| compound | system | method | remark | mean Cl-Hf ICOHP (added Cl bonded to 1 Hf) [eV] | mean Cl-Hf bond order ICOBI (added Cl bonded to 1 Hf) |
|---|---|---|---|---|---|
| hydroxylated monoclinic HfO2(-111), with 2.3 terminal OH and 2.3 bridging OH per nm², after replacing 1.5 OH per nm² by Cl | in-plane supercell area: 1.31 nm2 | r2SCAN+rVV10 | from a provisional projection | -3.54 | 0.54 |